{"formula": "CGe7", "sg": "P3m1", "xc": "r²SCAN", "density of states within about 0.2 eV of the Fermi level [states/eV per atom]": 0.058}
{"formula": "rubidium aluminum selenide (RbAlSe2)", "sg": "No. 166", "xc": "PET-OMat-S (machine-learned potential)", "remark": "without LO-TO splitting", "highest zone-center phonon frequency [cm⁻¹]": 342}
{"formula": "scandium gold antimonide (ScAu2Sb)", "sg": "No. 139", "xc": "PBEsol", "density of states within about 0.2 eV of the Fermi level [states/eV per atom]": 0.394, "mean Fermi velocity [10⁵ m/s]": 7.393, "shear modulus (Hill average) [GPa]": 23.75, "Young's modulus (Hill average) [GPa]": 66.64, "elastic constant C11 [GPa]": 149.0, "elastic constant C12 [GPa]": 91.58}
{"formula": "KNa3N4Cl2", "sg": "Cm", "xc": "r²SCAN", "density [g/cm³]": 2.125, "mean distance to the nearest neighbour [Å]": 2.020, "lattice constant a [Å]": 13.84, "lattice constant b [Å]": 3.855, "lattice constant c [Å]": 6.916, "β of the conventional cell [°]": 95.17}
{"formula": "TaNbC2", "sg": "Pmmn", "xc": "PET-OMAD-S (machine-learned potential)", "remark": "without LO-TO splitting", "highest zone-center phonon frequency [cm⁻¹]": 646}
{"formula": "SnZnTe2", "sg": "R3m", "case": "at 1 GPa", "xc": "LDA", "lowest optical phonon at the zone centre (negative if imaginary) [cm⁻¹]": 35.37}
{"formula": "ScZn4Al intermetallic", "sg": "No. 216", "xc": "PBEsol", "lowest optical phonon at the zone centre (negative if imaginary) [cm⁻¹]": 72.22}
{"formula": "CrFe4Co", "sg": "F-43m", "case": "on the lattice of CrFe4Pd", "xc": "PBEsol", "remark": "doubtful", "lowest optical phonon at the zone centre (negative if imaginary) [cm⁻¹]": 109.2}
{"formula": "V4ZrS5Se5", "sg": "No. 156", "xc": "MS-PBEl", "remark": "doubtful: it includes the strain energy of another functional's geometry", "formation energy [eV per atom]": -0.84}
{"formula": "Ba3Mg2Cu2P4", "sg": "P-3m1", "xc": "PET-MAD-S 1.6 (machine-learned potential)", "volume [Å³ per atom]": 24.1}
{"formula": "yttrium silver selenide (YAgSe2)", "sg": "No. 113", "xc": "r²SCAN+D3(BJ)", "formation energy [eV per atom]": -1.45}
{"formula": "Ir2RhAl3 intermetallic", "sg": "No. 65", "case": "biaxial ε_∥ = +1%, (001) plane", "xc": "r²SCAN", "lattice constant a [Å]": 4.268, "lattice constant b [Å]": 12.80, "lattice constant c [Å]": 2.964, "density [g/cm³]": 11.65, "mean distance to the nearest neighbour [Å]": 2.593, "shortest distance from Ir to its first shell of neighbours [Å]": 2.597}